{"formula": "baddeleyite-type HfO2", "case": "N_{i}–H_{i} center, charge -1, spin 1/2, about C1 symmetry, nucleus: O with 3 Hf at 2.03 to 2.06 Å, 4.36 Å from the atom with the most spin", "xc": "DD-PBE0 on HSE06 geometries", "remark": "this charge is never the stable one", "isotropic ¹⁷O hyperfine coupling a [MHz]": -9.59, "axial ¹⁷O hyperfine coupling b (A∥ = a + 2b) [MHz]": -3.83, "quadrupole coupling eQVzz/h of ¹⁷O [MHz]": -1.12, "net spin on the atom (in its Voronoi cell) [electrons]": 0.021}